Calculated properties

monoclinic zirconia, Hf(Zr)-Oᵢ pair, charge +1, spin 1/2, about C1 symmetry, nucleus: Zr with 8 O at 2.07 to 2.58 Å, 2.58 Å from the atom with the most spin | PBEsol on HSE06 geometries (remark: this charge is never the stable one) | CQ(⁹¹Zr) -25.5 MHz | Voronoi atomic spin population ρ -0.003 electrons
the second intermediate in the aqueous cleavage of the Si-Si bond of SiH2(SiH3)-SiH3 (a cluster model of silicon) by OH⁻, 2 further explicit waters, etchant at 1 mol/L, associative path; at this point: with the bond broken and a new group on the center | B3LYP-D4/C-PCM | internuclear distance of the scissile Si–Si bond to the leaving group 4.072 Å | Si–O distance to the incoming group 1.665 Å | angle subtended at the central atom by the added group and the leaving group 49 degrees
reactant complex of the gas-phase ligand exchange Ti(CH3)Cl3 + Al(N(CH3)2)3 → Ti(N(CH3)2)Cl3 + Al(N(CH3)2)2(CH3), S = 0 | ωB97M-V//ωB97X-D3(BJ) (remark: not checked against measurements) | enthalpy change from the free reactants at 298 K -123.7 kJ/mol
Zn interstitial near the amorphous HfO₂/amorphous In₃GaZn₂O₈ interface, 2.7 Å into the amorphous In3GaZn2O8 from interface 2, bonded to 4 O at charge +2, Fermi level at the VBM of amorphous In3GaZn2O8, against hcp Zn | HSE06 (remark: one site in one model; a hybrid's energy for a metal is a doubtful reference; not checked against measurements) | formation energy, charge state +2 -4.88 eV
β-Si₃N₄(0001) with 6.0 NH₂ and 6.0 NH per nm², after adding 2.7 HCl per nm², one impact of a neutral 25 eV Ar atom, incident along the normal, on a line that passes 1.67 Å from Cl 1.9 Å above the top and 1.51 Å from H 0.5 Å above the top, slab at 0 K | r²SCAN molecular dynamics (remark: one trajectory, not a mean) | maximum recoil energy of any N target atom 3.46 eV | maximum recoil energy of any H target atom 1.33 eV | maximum recoil energy of any Cl target atom 4.12 eV
α-cristobalite SiO2(101) with 4.9 single silanols per nm², gain peak (mostly the antisymmetric C-H stretch of CH3 bonded to N) in the infrared difference spectrum (after less before, reacting groups only, field normal to the surface, 20 cm-1 line width) of the step O-SiMe3* + SiH(NMe2)3 → O-SiH(NMe2)2* + SiMe3(NMe2) (earlier: SiMe3(NMe2) binds at O-H and loses NMe2 as HNMe2), 1.6 nm² cell | r²SCAN+rVV10 (remark: such values missed their lab check in r2SCAN+rVV10; the product may have lower forms) | harmonic vibrational frequency 3004 1/cm
SiH₃CH₃* → CH₃* + SiH₃* on F-precovered, Si-terminated TaSi₂(101̄2) (15.7 F/nm²), A = 1.53 nm² | optB88-vdW//rev-vdW-DF2 (remark: the same calculation in rev-vdW-DF2 missed its lab check on clean surfaces' barriers; the layer has a lower arrangement that the search missed; the barrier may be too high, as the path starts above the reactants' lowest state; the surface itself rearranges; counts from the reactant's rearranged layer; the top may be too high, as its layer is in a higher form than the reactant's; the search may have missed a lower arrangement of the layer; may include a further rebuilding of the surface; the clean surface's value is doubtful) | ΔEa,app (covered − clean), with gas-phase reference states 0.74 eV
rock-salt magnesium oxide, Li(Mg)-N(O) pair, charge -1, spin 1/2, about C4v symmetry, nucleus: Mg with 5 O at 2.08 to 2.15 Å and 1 N at 2.10 Å, 2.1 Å from the atom with the most spin, mean of 4 alike | PBEsol on HSE06 geometries (remark: the isotropic part lacks core polarization) | isotropic hyperfine constant a(²⁵Mg) 3.62 MHz | ²⁵Mg axial hyperfine parameter b (A∥ = a + 2b) -0.19 MHz
amorphous In-Ga-Zn oxide (In:Ga:Zn = 3:1:1), In atom (bonded to 6 O; 3.07 Å from the defect) at an O vacancy with one H 2.2 Å away (charge -1; as H on metal; the missing O was bonded to 2 In and 1 Zn; the metals nearest to the vacant site are In at 1.6 Å, Zn at 1.7 Å, In at 2.4 Å, Ga at 3.3 Å and In at 3.5 Å) | r2SCAN (remark: such values missed their lab check, which had only other elements; a learned potential made the glass; it may ionize in a larger cell; metals trap two of the electrons, and in HSE06 such forms are almost never as stable as charge +1) | nuclear quadrupole interaction constant C_Q(¹¹⁵In) 199 MHz | EFG asymmetry parameter η 0.27
In-Zn-O in the amorphous phase (In:Zn at. ratio 1:5), O atom (bonded to 1 In and 3 Zn; 3.01 Å from the defect) at an O vacancy (charge 0; the missing O was bonded to 2 In and 2 Zn; nearest metals In at 1.5 Å, Zn at 2.0 Å, In at 2.5 Å, Zn at 2.5 Å and Zn at 3.3 Å) | HSE06 on r²SCAN geometries (remark: such values missed their lab check; a learned potential made the glass; includes a lasting rearrangement of the glass) | ¹⁷O quadrupolar coupling constant C_Q -2.38 MHz
a-In₂O₃, O atom (of a hydroxyl; neighbours In at 2.14 Å (which has 5 O), In at 2.28 Å (5 O), In at 2.34 Å (6 O); H at 1.027 Å; 1.03 Å from the defect) at interstitial H (charge +1; as a hydroxyl; nearest metals In at 2.6 Å, In at 2.7 Å, In at 2.7 Å, In at 2.9 Å and In at 2.9 Å) | LAK with a full core hole on r²SCAN geometries (remark: such values missed their lab check; a learned potential made the glass) | change in oxygen K-edge X-ray absorption onset energy from that of the same atom without the defect 1.76 eV | E_centroid(with defect) − E_centroid(without defect) for the same atom's O K-edge absorption 1.01 eV
amorphous In-Ga oxide (In:Ga = 3:1), O atom (bonded to 3 In and 1 Ga; 3.82 Å from the defect) at interstitial H (charge +1; as a hydroxyl; nearest metals Ga at 2.5 Å, In at 2.5 Å, Ga at 2.7 Å, In at 2.7 Å and Ga at 3.0 Å) | r2SCAN (remark: not checked against measurements; a learned potential made the glass; includes a lasting rearrangement of the glass; without the cell's charged background, about 0.2 eV higher per unit of positive charge; with the core hole its sign may differ) | O 1s binding energy shift in the initial-state approximation, relative to the O mean in the pristine film 0.03 eV | initial-state oxygen 1s core-electron binding energy minus that of the same atom without the defect 0.12 eV
the reaction Al(C2H5)3I* → Al(C2H5)2I* + C2H5* on Al/Cu-terminated θ-CuAl2(101) | rev-vdW-DF2 (remark: this method puts whole depositions too far uphill; a bond is so stretched that an adsorbate may be little more than its pieces) | reaction energy at infinite separation of the adsorbed species -0.80 eV
zircon (ZrSiO₄), Tiᵢ defect | r2SCAN (remark: this charge state isn't settled) | titanium Bader net charge at a total defect charge of +1 1.48 e | titanium Bader net charge at a total defect charge of 0 1.23 e
the aqueous cleavage of the Al-N bond of Al(NH2)2(NH3)-NHAl(NH2)2(NH3) (a cluster model of AlN) by H3PO4, 3 further explicit waters, etchant at 1 mol/L, a path on which the metal first binds the new group | ωB97M-V/SMD//B3LYP-D4 (remark: this method missed its lab check; includes the metal's uptake of water; the metal may hold too few waters; forms with a further bridge, which can be much lower, were left out) | electronic energy of the reactant complex relative to the isolated reactants -458.2 kJ/mol | ΔE_elec of TS1 (Al-O formation) vs. separated reactants -444.8 kJ/mol | electronic energy, with respect to the isolated reactants, of the intermediate with the bond unbroken and a new group other than H2O bound to the metal centre -507.7 kJ/mol | ΔE(TS2, Al–N cleavage) relative to separated reactants -443.0 kJ/mol | electronic energy of the product complex relative to the isolated reactants -543.3 kJ/mol
Ru atom inserted into amorphous La₂Hf₂O₇, q = +4, midgap Fermi level, mean over the most stable site in each supercell | r²SCAN+rVV10 on r²SCAN geometries (remark: not checked against measurements; a learned potential made the glass) | solution energy relative to bulk Ru 3.74 eV | E_sol vs. isolated Ru atom -2.93 eV
C_Te + V_Te (same atomic plane) in a free-standing 2H-MoTe₂ ML | r²SCAN+rVV10 (remark: not checked against measurements) | association energy (> 0 is attractive) for neutral defects 0.04 eV
amorphous In-Ga oxide (In:Ga = 1:5), O atom (bonded to 1 In and 3 Ga at 1.90 to 2.20 Å), defect-free, quenched sample 7 | LAK on r²SCAN geometries (remark: such values missed their lab check; a learned potential made the glass) | ¹⁷O quadrupolar coupling constant C_Q 2.96 MHz
amorphous oxide with a metal composition of In:Ga:Zn = 4:1:1, O atom (bonded to 4 In; 3.06 Å from the defect) at an O vacancy holding one H (charge -1; as H on metal; the missing O was bonded to 4 In; nearest metals In at 1.6 Å, In at 2.0 Å, In at 2.3 Å, In at 2.7 Å and In at 3.8 Å) | r2SCAN (remark: not checked against measurements; a learned potential made the glass; it may ionize in a larger cell; metals trap two of the electrons, and in HSE06 such forms are almost never as stable as charge +1; without the cell's charged background, about 0.2 eV higher per unit of positive charge; with the core hole its sign may differ) | O 1s binding energy shift in the initial-state approximation, relative to the O mean in the pristine film 0.06 eV | initial-state oxygen 1s core-electron binding energy minus that of the same atom without the defect -0.17 eV
dissociation of SiCl₄* into SiCl₃* and Cl* on the Si-terminated C54 TiSi₂(111) surface precovered with 5.9 I atoms/nm², A = 1.36 nm² | RPBE//rev-vdW-DF2 (remark: the layer has a lower arrangement that the search missed; the barrier may be too high, as the path starts above the reactants' lowest state; the layer rearranges into a higher form than its reference, and a lower one may exist; DFT didn't follow the whole path; the reactant is unbound in this method, so this means little) | energy barrier for the surface reaction from the adsorbed initial state 2.61 eV
interstitial Si near the interface of SiO2 on Si(001) (model 3), 2.3 Å into the amorphous SiO2 from interface 1, bonded to 2 O + 2 Si at charge +2, bonded to 3 Si at charge -2 | HSE06 (remark: one site in one model; the defect moves or rebonds away from this site) | total spin magnetization in charge state 0 0.00 μ_B | d(Si–O), shortest bond of the Si atom, q = 0 1.621 Å | intrinsic atomic orbital (IAO) partial charge of Si in charge state 0 0.52 e
bare Co(0001), surface Co atom (bonded to 9 Co, and to 2 C and Mo of the adsorbate; 0.3 Å above the adsorbate-free surface's top heavy atom) beside intact adsorbed Mo(C6H6)2, coverage 1.19 per nm² | r²SCAN on r²SCAN+rVV10 geometries (remark: partly dissociated, with a bond stretched by over 18%) | atoms-in-molecules (AIM) charge on Co in the ground state 0.14 e | Q_Bader of Co (final state, incl. core-hole charge) 0.03 e | local spin moment ms(Co) in the ground state 1.79 μ_B | Co local spin moment in the core-ionized state 0.42 μ_B
clean Al(111) surface, O atom (in C12H10Co2O6; bonded to C; one of 4 alike) of reacted dicobalt hexacarbonyl tert-butylacetylene (rearranged), coverage = 0.91/nm2 | PBEsol ΔSCF on r²SCAN+rVV10 geometries (remark: its lab check passed, but had no case like this; other products may be lower) | O 1s binding energy (referenced to the Fermi level, calibrated to one measured line) 532.93 eV
α-tin monoxide, F(O)-V(O) pair, charge +1, atom: Sn with 2 O at 2.16 to 2.24 Å and 1 F at 2.43 Å, 2.2 Å from the defect | HSE06 ΔSCF on r²SCAN geometries (remark: such values missed their lab check, which had only other elements) | ΔEB(Sn 3d) relative to the perfect crystal -0.20 eV
cubic yttrium oxide in Ia3̄, N(O)-V(Y) pair, charge -1, spin 1/2, on the Y site with 6 O at a mean 2.28 Å, about C1 symmetry, nucleus: Y with 6 O at 2.24 to 2.33 Å, 5.0 Å from the atom with the most spin | r²SCAN on HSE06 geometries (remark: this charge is never the stable one; the isotropic part lacks core polarization) | isotropic part of the ⁸⁹Y hyperfine tensor -2.41 MHz | axial component b of the ⁸⁹Y hyperfine tensor (where A∥ = a + 2b) -0.24 MHz
a-SiC:H with 42 at.% H (modeled as Si₄₀C₄₄H₆₀), reaction Si-Si + HBr → Si-Br + H-Si of one molecule with one Si-Si bond, at one 2.39 Å bond picked for a low transition state, for a low product and as typical, with the attacked Si bonded to 2 C and 2 Si, and the leaving Si to 1 H, 2 C and 1 Si at angles of 98°, 116° and 116° to the bond | PBE0-D3(BJ) on r²SCAN+rVV10 geometries (remark: not checked against measurements; the glass is a bond-switching model) | energy of the pre-reaction complex relative to the gas-phase molecule and the bare glass 0.21 eV
amorphous oxide with a metal composition of In:Ga:Zn = 2:1:1, O atom (bonded to 2 In, 1 Ga and 1 Zn; 2.74 Å from the defect) at an O vacancy with one H 2.9 Å away (charge -1; as H on metal; the missing O was bonded to 2 In, 1 Ga and 1 Zn; the metals nearest to the vacant site are Ga at 1.6 Å, In at 1.9 Å, Zn at 2.3 Å, In at 2.3 Å and Zn at 3.0 Å) | r2SCAN (remark: not checked against measurements; a learned potential made the glass; it may ionize in a larger cell; metals trap two of the electrons, and in HSE06 such forms are almost never as stable as charge +1; without the cell's charged background, about 0.2 eV higher per unit of positive charge; with the core hole its sign may differ) | O 1s binding energy shift in the initial-state approximation, relative to the O mean in the pristine film -0.06 eV | initial-state oxygen 1s core-electron binding energy minus that of the same atom without the defect 0.11 eV
H at an interstitial site in amorphous In-W-Zn oxide (In:W:Zn = 3:1:2 at. ratio), realization no. 1 of the 155-atom cell | r²SCAN + transition-state theory (remark: a learned potential made the glass; the activation energy is too high, to judge by measurements on In-Ga-Zn oxides) | log10(D [cm²/s]) (q = +1, T = 100 °C) -15.8 | log10(D [cm²/s]) (q = +1, T = 200 °C) -12.9 | log10(D [cm²/s]) (q = +1, T = 300 °C) -11.0 | log10(D [cm²/s]) (q = +1, T = 400 °C) -9.7
ferroelectric LiNbO3 in R3c, Ag on Nb's site | G0W0@r²SCAN + r²SCAN relaxation energies (remark: less sure for a partly filled d or f shell; the host's gap is unsure; not converged with the cell's size; not checked against measurements) | (0/3+) defect level above the top of the valence band 0.96 eV | (4-/3-) defect level above the top of the valence band 3.21 eV
Ga-Zn-O in the amorphous phase (Ga:Zn at. ratio 1:2), Ga atom (with a share of the trapped electrons; neighbours O at 1.89, 1.89 and 2.06 Å; nearest metal Zn at 2.52 Å; 1.95 Å from the defect) at an O vacancy (charge 0; the missing O was bonded to 2 Ga and 1 Zn; nearest metals Zn at 1.5 Å, Ga at 1.9 Å, Ga at 2.4 Å, Zn at 3.2 Å and Zn at 3.4 Å) | r2SCAN (remark: such values missed their lab check; a learned potential made the glass) | ⁷¹Ga quadrupole coupling C_Q (eQV_zz/h) 27.2 MHz | EFG asymmetry parameter η 0.81
V_O near the interfaces of a Hf₀.₅Zr₀.₅O₂/SiO₂ bilayer on Si(001), 2.1 Å into the amorphous SiO2 from interface 2, the first interface of SiO2 with Hf0.5Zr0.5O2, at a site bonded to 2 Si | TASK (remark: one site in one model; includes a wider rearrangement of the stack; not converged with the cell's size; the same calculation in HSE06 missed its lab check) | effective correlation energy U (negative for negative-U behavior), charge state +1 -0.51 eV
clean Mo(110) surface, band of the rock of CH3 bonded to Al (the lower in wavenumber of 2 such; one mode per cell) at the reacting site after the step AlMe3 → AlMe2* + Me*, simulation cell of 1.1 nm² | PBEsol (remark: such values missed their lab check in r2SCAN+rVV10; the product may have lower forms) | harmonic vibrational frequency 590 1/cm